First-principles data

We ran DFT (r2SCAN) on orthorhombic Y2Sc3Al2InN8 (Pmm2) and found that its hole eff. mass (directional harmonic avg.) is 0.444 mₑ.